BiSbSeTe₂ [P2₁/m, monoclinic], two-dimensional (2D) nanosheet, layer number N = 1 | HSEsol | electron affinity: 4.45 eV
SnGeSeTe(112̄0) [R3m, rhombohedral], film thickness 4.2 Å | PBE | electron affinity: 3.83 eV
Sb4SeTe5 [C2/m], sheet, 2 layers | PBEsol+D3 | electron affinity: 4.51 eV
lanthanum yttrium oxide(112̄0) [P3m1, trigonal], film thickness 5.7 Å | HSE06@PBE | electron affinity: 1.14 eV
Ge₂NCl [Pmn2₁, orthorhombic], two-dimensional (2D) nanosheet, N = 2 layers | rev-vdW-DF2 | electron affinity: 4.81 eV
SnGeTe₂(112̄0) [R3m, rhombohedral], film thickness 4.3 Å | PBE | electron affinity: 3.66 eV
As₃Sb₃Se₄Te₅, two-dimensional (2D) nanosheet | HSE06 (remark: doubtful) | electron affinity: 4.00 eV
AgInCl₄ [C2/m, monoclinic], two-dimensional (2D) nanosheet, layer number N = 1 | HSE06 | electron affinity: 4.11 eV
MoSeTe [P6₃mc, hexagonal], two-dimensional (2D) nanosheet, N = 2 layers | rSCAN (remark: doubtful) | electron affinity: 3.51 eV
YCrO3 [Pnma], (001) surface, 7.8 Å film | PBEsol (remark: not the ground state) | electron affinity: 3.55 eV
scandium nitride, (001) surface slab, thickness ~11 Å, In replacing the outermost Sc atoms | LDA | electron affinity: 4.39 eV
In₄TeSeS₂ [Pm, monoclinic], two-dimensional (2D) nanosheet, N = 2 layers | LDA (remark: doubtful) | electron affinity: 5.33 eV